DFT results

Q: What does HSE06 hybrid DFT give for Li2HfF6 [P-31m, No. 162]?
A: The theoretical bandgap is 9.90 eV.